{"formula": "Ag", "sg": "R-3m", "case": "uniaxial ε_[1-100] = +3%, ε_⊥ = 0", "xc": "r2SCAN", "remark": "doubtful", "strain-induced change in total energy [meV/atom]": 6.645}
{"formula": "Cu3Ti2V", "sg": "P3m1", "xc": "r2SCAN", "mean density of states in a window of roughly ±0.2 eV centred on E_F [states/eV per atom]": 0.951}
{"formula": "Ge2N8Si3Sn", "sg": "Pm", "case": "-3% axial strain in the [100] direction", "xc": "HSE06@PBE", "theoretical bandgap [eV]": 3.95}
{"formula": "FeO7Sr3Te", "sg": "I4mm", "xc": "PBE", "theoretical bandgap [eV]": 0.00}
{"formula": "Ge2O8SiSn", "sg": "P-1", "case": "ε_biax = +0.5% in the (001) plane", "xc": "MS2", "m_e* [m_0]": 0.25}
{"formula": "Co2Ir", "sg": "I4/mmm", "case": "at 10 GPa", "xc": "CHGNet 0.3.0 (machine-learned potential)", "V/N [Å³ per atom]": 11.5}
{"formula": "AgNi2O4Sb", "sg": "P4/nmm", "xc": "PBE+U", "cell parameter a [Å]": 7.169, "c lattice constant [Å]": 4.891}
{"formula": "Al2NbRu3", "sg": "P-3m1", "xc": "PBE", "c-axis resistivity scaling figure of merit (ρ_0λ) [10⁻¹⁶ Ω m²]": 17.55}